Calculations on SiC (3C polytype, 10 µm layer, dopant conc. 5E+15 cm⁻³) with VASP (mBJ) yield a breakdown voltage (BV) of 929 V, a drift velocity of electrons at breakdown of 1.32 10⁷ cm/s and a hole impact ionization threshold energy of 3.68 eV.
Calculations on 3.3 µm of 4H-AlN, doped to 7e15 cm⁻³ with Quantum ESPRESSO (PBE) yield a breakdown voltage (BV) of 1430 V, a common logarithm of the tunnelling current at the onset of breakdown of -6.85 A/cm², a field for an electron ionization rate of 10⁴ cm⁻¹ of 5.17 MV/cm and a hole impact ionization threshold energy of 4.66 eV.
Calculations on GaP (1.6 µm, 1e15 cm⁻³ doping) with VASP (mBJ) yield a breakdown voltage (BV) of 82.0 V and a drift velocity of electrons at breakdown of 0.680 10⁷ cm/s.
Calculations on Ga2AsP (1 µm, 1e15 cm⁻³ doping) with VASP (mBJ) yield a breakdown voltage (BV) of 47.0 V and an electric field for a hole ionisation coefficient of 10⁴ cm⁻¹ of 0.468 MV/cm.
Calculations on GeSi (0.95 µm, 1e15 cm⁻³ doping) with VASP (PBE) yield a breakdown voltage (BV) of 21.7 V, a drift velocity of electrons at breakdown of 0.843 10⁷ cm/s and an electric field for a hole ionisation coefficient of 10⁴ cm⁻¹ of 0.227 MV/cm.
Calculations on a 10 µm thick 3C-C layer with a doping concentration of 2 × 10¹⁵ cm⁻³ with Quantum ESPRESSO (PBE) yield a breakdown voltage (BV) of 2110 V, a critical field Ec of 2.43 MV/cm and a hole impact ionization threshold energy of 6.30 eV.
Calculations on 1 µm of GaAs, doped to 1e15 cm⁻³ with diode avalanche simulation with ionisation coefficients from HSE06-matched PBE bands and PBE phonons yield a breakdown voltage (BV) of 30.7 V.
With Quantum ESPRESSO (PBE), we obtain for GaN (3C polytype, 10 µm layer, dopant conc. 2E+15 cm⁻³) a breakdown voltage (BV) of 922 V, a common logarithm of the tunnelling current at the onset of breakdown of -6.08 A/cm² and a drift velocity of electrons at breakdown of 1.37 10⁷ cm/s.
With Quantum ESPRESSO (PBE), we obtain for AlGaN2 (3C polytype, 20 µm layer, dopant conc. 6E+15 cm⁻³) a breakdown voltage (BV) of 2210 V, a critical field Ec of 2.34 MV/cm, a common logarithm of the tunnelling current at the onset of breakdown of -7.16 A/cm² and a field for an electron ionization rate of 10⁴ cm⁻¹ of 3.22 MV/cm.
Calculations on BN (3C polytype, 17 µm layer, dopant conc. 2E+15 cm⁻³) with PBE bands corrected to HSE06 with PBE electron-phonon scattering, in energy-diffusion and device equations yield a breakdown voltage (BV) of 5650 V.